Computed values

AlB4N5 (I-4, #82)
functional: PBEsol+D3
calculated band gap: 3.82 eV

AlGaSb2O8 (P2), -0.5% biaxial strain in the (001) plane
functional: r²SCAN
energy relative to the unstrained cell: 0.644 meV/atom
mean in-plane stress, positive in tension: -2.023 GPa